Calculated properties

[DFT-PBEsol] monoclinic NbP2 in C2/m: average distance from P to its 6 nearest neighbors = 2.599 angstrom